First-principles data

We ran HSE06 hybrid DFT on Ba2CaUO6 in P2_1/c, #14 and found that its optical permittivity ε_opt is 3.75, its index of refraction (n) is 1.94, its linear birefringence is 0.019, its R (below Eg) is 0.102 and its optical polarizability is 18.7 Å³ per formula unit.
When Rb3BiO3 in P2_13, #198 is calculated with r2SCAN meta-GGA, the optical permittivity ε_opt is 3.07, the ionic dielectric constant ε_ion is 4.45, the index of refraction (n) is 1.75, the linear birefringence is 0.000, the R (below Eg) is 0.075 and the optical polarizability is 16.5 Å³ per formula unit.
When Zn2OS in I-42d is calculated with r2SCAN meta-GGA, the optical permittivity ε_opt is 5.16, the ionic dielectric constant ε_ion is 4.47, the index of refraction (n) is 2.27, the linear birefringence is 0.010, the R (below Eg) is 0.151 and the optical polarizability is 8.44 Å³ per formula unit.
When KB21H18 in C2 is calculated with HSE06 hybrid DFT, the optical permittivity ε_opt is 2.93, the index of refraction (n) is 1.71, the linear birefringence is 0.138, the R (below Eg) is 0.069 and the optical polarizability is 35.3 Å³ per formula unit.
When BaAlF5 in P212121 is calculated with r2SCAN meta-GGA, the optical permittivity ε_opt is 2.21, the ionic dielectric constant ε_ion is 6.10, the index of refraction (n) is 1.49, the linear birefringence is 0.015, the R (below Eg) is 0.038 and the optical polarizability is 6.45 Å³ per formula unit.
We ran HSE06 hybrid DFT on Sr2Mn2OSe2F2 in I4/mmm, #139 and found that its optical permittivity ε_opt is 4.60, its index of refraction (n) is 2.14, its linear birefringence is 0.222, its R (below Eg) is 0.132 and its optical polarizability is 21.0 Å³ per formula unit.
We ran HSE06 hybrid DFT on Pb3O2Br2 in Pnma, #62 and found that its optical permittivity ε_opt is 5.01, its index of refraction (n) is 2.24, its linear birefringence is 0.035, its R (below Eg) is 0.146 and its optical polarizability is 24.0 Å³ per formula unit.
We ran r2SCAN and r2SCAN+rVV10 on MgSb4Se7 in C2/m, #12 (remark: has imaginary modes) and found that its optical permittivity ε_opt is 16.4, its index of refraction (n) is 4.05, its linear birefringence is 1.365, its R (below Eg) is 0.365, its optical polarizability is 64.4 Å³ per formula unit and its highest polar longitudinal optical phonon frequency is 298 1/cm.
We ran r2SCAN meta-GGA on magnesium orthostannate in P4_122, #91 and found that its optical permittivity ε_opt is 3.25, its ionic dielectric constant ε_ion is 4.77, its index of refraction (n) is 1.80, its linear birefringence is 0.001, its R (below Eg) is 0.082 and its optical polarizability is 8.26 Å³ per formula unit.
We ran HSE06 hybrid DFT on cubic Mn3B7O13Cl and found that its optical permittivity ε_opt is 3.06, its index of refraction (n) is 1.75, its linear birefringence is 0.000, its R (below Eg) is 0.074 and its optical polarizability is 22.3 Å³ per formula unit. In the lab, Mn3B7O13Cl (chambersite, Pca21) shows a size of the birefringence of 0.012 (single crystal, at 589 nm). In the lab, Mn3B7O13Cl (chambersite, orthorhombic, Pca21) shows a refractive index of 1.737 (at 589 nm).
We ran r2SCAN and r2SCAN+rVV10 on Ca3Se2S in Immm and found that its optical permittivity ε_opt is 4.95, its ionic dielectric constant ε_ion is 5.90, its index of refraction (n) is 2.22, its linear birefringence is 0.002, its R (below Eg) is 0.144 and its optical polarizability is 20.2 Å³ per formula unit.
When CaSnN2 in R-3m, #166 is calculated with r2SCAN meta-GGA, the optical permittivity ε_opt is 6.68, the ionic dielectric constant ε_ion is 14.2, the index of refraction (n) is 2.59, the linear birefringence is 0.194, the R (below Eg) is 0.195 and the optical polarizability is 8.16 Å³ per formula unit.
When BaZn(SO4)2 in P-3, #147 is calculated with HSE06 hybrid DFT, the optical permittivity ε_opt is 2.64, the index of refraction (n) is 1.63, the linear birefringence is 0.009, the R (below Eg) is 0.057 and the optical polarizability is 13.5 Å³ per formula unit.
We ran r2SCAN and r2SCAN+rVV10 on mercury diiodate in P2_1, #4 and found that its optical permittivity ε_opt is 4.49, its ionic dielectric constant ε_ion is 9.45, its index of refraction (n) is 2.12, its linear birefringence is 0.103, its R (below Eg) is 0.129 and its optical polarizability is 17.9 Å³ per formula unit.
When Ba5P2O2 in Ima2, #46 is calculated with HSE06 hybrid DFT, the optical permittivity ε_opt is 5.90, the index of refraction (n) is 2.43, the linear birefringence is 0.093, the R (below Eg) is 0.174 and the optical polarizability is 40.9 Å³ per formula unit.
When BaLa2GeN4 in Cmcm is calculated with HSE06 hybrid DFT, the optical permittivity ε_opt is 6.60, the index of refraction (n) is 2.57, the linear birefringence is 0.112, the R (below Eg) is 0.193 and the optical polarizability is 22.1 Å³ per formula unit.
We ran HSE06 hybrid DFT on RbGdS2 in R-3m, #166 and found that its optical permittivity ε_opt is 4.39, its index of refraction (n) is 2.09, its linear birefringence is 0.208, its R (below Eg) is 0.125 and its optical polarizability is 14.0 Å³ per formula unit.
When infinite-layer CaCuO2 is calculated with HSE06 hybrid DFT, the optical permittivity ε_opt is 4.93, the index of refraction (n) is 2.22, the linear birefringence is 0.434, the R (below Eg) is 0.144 and the optical polarizability is 6.30 Å³ per formula unit.
We ran HSE06 hybrid DFT on zinc tin diarsenide in P-4m2, #115 and found that its optical permittivity ε_opt is 12.5, its index of refraction (n) is 3.53, its linear birefringence is 0.041, its R (below Eg) is 0.312 and its optical polarizability is 18.9 Å³ per formula unit. As measured, ZnSnAs2 (I-42d) has an electronic permittivity of 13 (in the basal plane).
We ran HSE06 hybrid DFT on FeGaF6 in R-3, #148 and found that its optical permittivity ε_opt is 2.35, its index of refraction (n) is 1.53, its linear birefringence is 0.015, its R (below Eg) is 0.044 and its optical polarizability is 7.14 Å³ per formula unit.
When Al2SbP in P-4m2, #115 is calculated with HSE06 hybrid DFT, the optical permittivity ε_opt is 8.72, the index of refraction (n) is 2.95, the linear birefringence is 0.042, the R (below Eg) is 0.244 and the optical polarizability is 16.8 Å³ per formula unit.
When 3C-carborundum in F-43m, #216 is calculated with HSE06 hybrid DFT, the optical permittivity ε_opt is 6.39, the index of refraction (n) is 2.53, the linear birefringence is 0.000, the R (below Eg) is 0.187 and the optical polarizability is 3.17 Å³ per formula unit. Experiment gives it an electronic permittivity of 6.52 (3C, 300 K) and a refractive index of 2.647 (β, at 589 nm). Experiment gives SiC (phase not stated) a size of the birefringence of 0.043 (visible).
When YZr4O9 in P1 is calculated with r2SCAN and PBEsol+U, the optical permittivity ε_opt is 9.39, the ionic dielectric constant ε_ion is 16.6, the index of refraction (n) is 3.06, the linear birefringence is 1.978, the R (below Eg) is 0.258 and the optical polarizability is 30.2 Å³ per formula unit.
We ran HSE06 hybrid DFT on MgMo2O4 in Fd-3m, #227 and found that its optical permittivity ε_opt is 4.92, its index of refraction (n) is 2.22, its linear birefringence is 0.000, its R (below Eg) is 0.143 and its optical polarizability is 11.4 Å³ per formula unit.